Computed values

Crystal	Symmetry	System	Method	Remark	Result
Ta3N5	Cmcm	Ag on Ta's site, on the 8f site with 6 N neighbours at a mean 2.09 Å	r2SCAN	this charge state isn't settled	net atomic charge of Ag from Bader analysis, defect charge state -2 0.94 e
ordered Mg₀.₂₅Zn₀.₇₅Se	P4̄3m	silver-on-magnesium substitution, ordered alloy	r2SCAN	this charge state isn't settled	net atomic charge of Ag from Bader analysis, defect charge state +1 0.40 e
rhombohedral antimony(III) telluride	R3̄m	interstitial silver	r²SCAN+rVV10	-	net atomic charge of Ag from Bader analysis, defect charge state +1 0.19 e
bixbyite dysprosia	-	silver-on-dysprosium substitution, Wyckoff 8a site, 6-fold coordinated by O, mean neighbour distance 2.28 Å	r2SCAN	this charge state isn't settled	net atomic charge of Ag from Bader analysis, defect charge state 0 1.13 e